Simulation summary

Task: estimate the HISS result for C_Si near the interface of SiO2 on polar 4H-SiC faces, structure model 3 (C-coordinated site (CN = 4) in 4H-SiC, d = 3.8 Å from interface 2, (000-1) C face in contact with SiO2) (remark: one site in one model; shallow levels aren't counted).
Answer: energetically favoured defect charge q throughout the energy gap of 4H-SiC 0.00 e